Calculated properties

reaction [Y(HO2)(H2O)6]²⁺ ⇌ [Y(HO2)(OH)(H2O)5]⁺ + H⁺ in aqueous solution, ligand, in any protonation state: peroxide by LC-ωPBE-D3(BJ)/SMD//B3LYP-D4 with no outer waters and a literature proton hydration energy (remark: the same calculation in ωB97M-V/SMD missed its lab check; the method's mean absolute error on like measurements is 4.1 log units) → pK_a at 25 °C 11.3
acid dissociation [YCl2(H2O)6]⁺(aq) ⇌ [YCl2(OH)(H2O)4](aq) + H2O + H⁺(aq) by ωB97M-V/SMD//B3LYP-D4 with 12 explicit outer waters (remark: this method missed its lab check; the method's mean absolute error on like measurements is 1.6 log units; a species may have a lower form) → pK_a at 25 °C 8.9, standard Gibbs free energy change for the reaction at 25 °C 50.8 kJ/mol
dissociation of [SrF(H2O)7]⁺ into [SrF(OH)(H2O)6] and H⁺ in aqueous solution by r2SCAN-D4/SMD//B3LYP-D4 with no outer waters and a literature proton hydration energy (remark: the same calculation in ωB97M-V/SMD missed its lab check; the method's mean absolute error on like measurements is 4.0 log units) → pK_a at 25 °C 16.5
formation of [Fe(C2H4NO2)(OH)(H2O)3]⁺(aq) from [Fe(C2H5NO2)(OH)(H2O)4]²⁺(aq) with release of H⁺ and H2O into solution, ligand, in any protonation state: glycinate by PBE0-D3(BJ)/SMD//B3LYP-D4 with no outer waters and a literature proton hydration energy (remark: the same calculation in ωB97M-V/SMD missed its lab check; the method's mean absolute error on like measurements is 4.1 log units) → pK_a at 25 °C 0.9
reaction [RuO3(OH)(H2O)]⁻(aq) ⇌ [RuO3(OH)2]²⁻(aq) + H⁺(aq) by r2SCAN-D4/SMD//B3LYP-D4 with 12 explicit outer waters (remark: the same calculation in ωB97M-V/SMD missed its lab check; the method's mean absolute error on like measurements is 2.6 log units) → pK_a at 25 °C 6.1
the aqueous equilibrium [Ce(H2PO4)(H2O)8]³⁺ ⇌ [Ce(H2PO4)(OH)(H2O)6]²⁺ + H2O + H⁺, ligand, in any protonation state: phosphate by r2SCAN-D4/SMD//B3LYP-D4 with 12 explicit outer waters (remark: the same calculation in ωB97M-V/SMD missed its lab check; the method's mean absolute error on like measurements is 2.6 log units) → pK_a at 25 °C -2.7
aqueous-phase reaction CH3N5 = CH2N5⁻ + H⁺, ligand, in any protonation state: 5-aminotetrazolate by LC-ωPBE-D3(BJ)/SMD//B3LYP-D4 with no outer waters and a literature proton hydration energy (remark: the same calculation in ωB97M-V/SMD missed its lab check; the method's mean absolute error on like measurements is 3.8 log units) → pK_a at 25 °C 11.1
protolytic equilibrium [GaCl3(H2O)] ⇌ [GaCl3(OH)]⁻ + H⁺ in aqueous medium by r2SCAN-D4/SMD//B3LYP-D4 with no outer waters and a literature proton hydration energy (remark: the same calculation in ωB97M-V/SMD missed its lab check; the method's mean absolute error on like measurements is 4.0 log units) → pK_a at 25 °C -2.6
acid dissociation equilibrium [Ga(H2O)6]³⁺ ⇌ [Ga(OH)(H2O)5]²⁺ + H⁺ in water by LC-ωPBE-D3(BJ)/SMD//B3LYP-D4 with no outer waters and a literature proton hydration energy (remark: the same calculation in ωB97M-V/SMD missed its lab check; the method's mean absolute error on like measurements is 4.1 log units) → pK_a at 25 °C -1.8
acid dissociation equilibrium [In(NH3)(H2O)5]³⁺ ⇌ [In(NH3)(OH)(H2O)4]²⁺ + H⁺ in water by PBE0-D3(BJ)/SMD//B3LYP-D4 with 12 explicit outer waters (remark: the same calculation in ωB97M-V/SMD missed its lab check; the method's mean absolute error on like measurements is 2.2 log units) → pK_a at 25 °C 1.8
protolytic equilibrium [TaF3(OH)2(H2O)] ⇌ [TaOF3(OH)(H2O)]⁻ + H⁺ in aqueous medium by r2SCAN-D4/SMD//B3LYP-D4 with no outer waters and a literature proton hydration energy (remark: the same calculation in ωB97M-V/SMD missed its lab check; the method's mean absolute error on like measurements is 4.0 log units) → pK_a at 25 °C -0.3
aqueous-phase deprotonation reaction C6H16NO3⁺ → C6H15NO3 + H⁺, ligand, in any protonation state: triethanolamine by ωB97M-V/C-PCM//B3LYP-D4 with no outer waters and a literature proton hydration energy (remark: the same calculation in ωB97M-V/SMD missed its lab check) → pK_a at 25 °C 6.2
protolytic equilibrium [WO2Cl(OH)(H2O)2] ⇌ [WO2Cl(OH)2(H2O)]⁻ + H⁺ in aqueous medium by ωB97M-V/SMD//B3LYP-D4 with no outer waters and a literature proton hydration energy (remark: this method missed its lab check; the method's mean absolute error on like measurements is 4.1 log units) → pK_a at 25 °C -2.0, standard Gibbs free energy change for the reaction at 25 °C -11.5 kJ/mol
acid dissociation C5H8NO4⁻ ⇌ C5H7NO4²⁻ + H⁺ in aqueous solution, ligand, in any protonation state: L-glutamate by ωB97M-V/SMD//B3LYP-D4 with no outer waters and a literature proton hydration energy (remark: this method missed its lab check; the method's mean absolute error on like measurements is 3.0 log units) → pK_a at 25 °C 12.6, standard Gibbs free energy change for the reaction at 25 °C 71.9 kJ/mol
aqueous-phase reaction C3H7NO3 = C3H6NO3⁻ + H⁺, ligand, in any protonation state: L-serinate by ωB97M-V/C-PCM//B3LYP-D4 with no outer waters and a literature proton hydration energy (remark: the same calculation in ωB97M-V/SMD missed its lab check) → pK_a at 25 °C 8.9
the aqueous equilibrium [AsO3(OH)]²⁻ ⇌ [AsO4]³⁻ + H⁺ by r2SCAN-D4/SMD//B3LYP-D4 with 12 explicit outer waters (remark: the same calculation in ωB97M-V/SMD missed its lab check; the method's mean absolute error on like measurements is 2.6 log units) → pK_a at 25 °C 11.1